First-principles data

| Compound | Case | Theory | Remark | Result |
|---|---|---|---|---|
| gas-phase ligand exchange between Co(CH2CHCH2)(CO)3 and AlCl3 to form CoCl(CO)3 and Al(CH2CHCH2)Cl2 | - | transition-state theory with Eckart tunneling on r2SCAN-D4//ωB97X-D3(BJ) (ωB97X-V for some structures) | not checked against measurements; needs a change of spin, so may be far slower; overstated, as the saddle lies below the reactants | log10 of the rate constant in cm³ molecule⁻¹ s⁻¹ (100 °C, singlet path, high-pressure limit) -24.4; log10 of the rate constant in cm³ molecule⁻¹ s⁻¹ (200 °C, singlet path, high-pressure limit) -20.6; log10 of the rate constant in cm³ molecule⁻¹ s⁻¹ (300 °C, singlet path, high-pressure limit) -18.2; log10 of the rate constant in cm³ molecule⁻¹ s⁻¹ (400 °C, singlet path, high-pressure limit) -17.1 |
| gas-phase ligand exchange between TaI5 and SiH2Cl2 to form TaHI4 and SiHCl2I | - | transition-state theory with Eckart tunneling on ωB97M-V//ωB97X-D3(BJ) | not checked against measurements | log10 of the rate constant in cm³ molecule⁻¹ s⁻¹ (100 °C, high-pressure limit) -25.0; log10 of the rate constant in cm³ molecule⁻¹ s⁻¹ (200 °C, high-pressure limit) -23.0; log10 of the rate constant in cm³ molecule⁻¹ s⁻¹ (300 °C, high-pressure limit) -21.7; log10 of the rate constant in cm³ molecule⁻¹ s⁻¹ (400 °C, high-pressure limit) -20.7 |
| gas-phase reaction Hf(N(CH3)2)3Cp + cyclo[NHSiH2NHSiH2] → Hf(cyclo[NSiH2NHSiH2])(N(CH3)2)2Cp + HN(CH3)2 | second reactant: a molecular model of a silazane ring of two Si; surface modeled: silicon nitride | transition-state theory with Eckart tunneling on PBE0-D3(BJ)//ωB97X-D3(BJ) | not checked against measurements; a structure keeps a stray imaginary mode | log10 of the rate constant in cm³ molecule⁻¹ s⁻¹ (100 °C, high-pressure limit) -17.5; log10 of the rate constant in cm³ molecule⁻¹ s⁻¹ (200 °C, high-pressure limit) -17.3; log10 of the rate constant in cm³ molecule⁻¹ s⁻¹ (300 °C, high-pressure limit) -17.1; log10 of the rate constant in cm³ molecule⁻¹ s⁻¹ (400 °C, high-pressure limit) -17.0 |
| gas-phase reaction MoO2Br2 + Si(NH2)4 → MoO(OSi(NH2)3)(NH2)Br2 | second reactant: a molecular model of an amino group; surface modeled: silicon nitride | transition-state theory with Eckart tunneling on PW6B95-D3(BJ)//ωB97X-D3(BJ) (ωB97X-V for some structures) | not checked against measurements; another of the model's groups binds in the highest saddle, which may lie too low; overstated, as the saddle lies below the reactants | log10 of the rate constant in cm³ molecule⁻¹ s⁻¹ (100 °C, high-pressure limit) -14.0; log10 of the rate constant in cm³ molecule⁻¹ s⁻¹ (200 °C, high-pressure limit) -14.5; log10 of the rate constant in cm³ molecule⁻¹ s⁻¹ (300 °C, high-pressure limit) -14.8; log10 of the rate constant in cm³ molecule⁻¹ s⁻¹ (400 °C, high-pressure limit) -15.0 |
| the gas-phase insertion MoH2Cp2 + SiF2 → MoH(SiHF2)Cp2 | - | transition-state theory with Eckart tunneling on ωB97M-V//ωB97X-D3(BJ) | this method missed its lab check on rates; part of the path wasn't followed, so the barrier may be higher; may be far slower at low pressure | log10 of the rate constant in cm³ molecule⁻¹ s⁻¹ (100 °C, high-pressure limit) -19.4; log10 of the rate constant in cm³ molecule⁻¹ s⁻¹ (200 °C, high-pressure limit) -18.3; log10 of the rate constant in cm³ molecule⁻¹ s⁻¹ (300 °C, high-pressure limit) -17.6; log10 of the rate constant in cm³ molecule⁻¹ s⁻¹ (400 °C, high-pressure limit) -17.1 |
| the gas-phase reaction Mo(MeCp)(CO)(NO) + Si(OH)2(OSiH3)2 → MoH(OSi(OH)(OSiH3)2)(MeCp)(CO)(NO) | second reactant: a molecular model of a geminal silanol; surface modeled: silica | transition-state theory with Eckart tunneling on r2SCAN-D4//ωB97X-D3(BJ) | not checked against measurements; overstated, as the saddle lies below the reactants | log10 of the rate constant in cm³ molecule⁻¹ s⁻¹ (100 °C, high-pressure limit) -10.6; log10 of the rate constant in cm³ molecule⁻¹ s⁻¹ (200 °C, high-pressure limit) -12.0; log10 of the rate constant in cm³ molecule⁻¹ s⁻¹ (300 °C, high-pressure limit) -13.0; log10 of the rate constant in cm³ molecule⁻¹ s⁻¹ (400 °C, high-pressure limit) -13.6 |
| gas-phase ligand exchange between MoOF4 and AlH(CH3)2 to form MoH(O)F3 and Al(CH3)2F | - | transition-state theory with Eckart tunneling on PW6B95-D3(BJ)//ωB97X-D3(BJ) (ωB97X-V for some structures) | not checked against measurements; in ωB97M-V at 300 °C it's limited by collisions, so only an upper bound; overstated, as the saddle lies below the reactants | log10 of the rate constant in cm³ molecule⁻¹ s⁻¹ (100 °C, high-pressure limit) -9.5; log10 of the rate constant in cm³ molecule⁻¹ s⁻¹ (200 °C, high-pressure limit) -9.4; log10 of the rate constant in cm³ molecule⁻¹ s⁻¹ (300 °C, high-pressure limit) -9.4; log10 of the rate constant in cm³ molecule⁻¹ s⁻¹ (400 °C, high-pressure limit) -9.4 |
| gas-phase reaction of Pt(CH3)2 with SiH2Cl2 giving the oxidative-addition product Pt(SiH2Cl)(CH3)2Cl | - | transition-state theory with Eckart tunneling on r2SCAN-D4//ωB97X-D3(BJ) | the same calculation in ωB97M-V missed its lab check on rates; overstated, as the saddle lies below the reactants; may be far slower at low pressure | log10 of the rate constant in cm³ molecule⁻¹ s⁻¹ (100 °C, high-pressure limit) -9.6; log10 of the rate constant in cm³ molecule⁻¹ s⁻¹ (200 °C, high-pressure limit) -9.5; log10 of the rate constant in cm³ molecule⁻¹ s⁻¹ (300 °C, high-pressure limit) -9.6; log10 of the rate constant in cm³ molecule⁻¹ s⁻¹ (400 °C, high-pressure limit) -9.9 |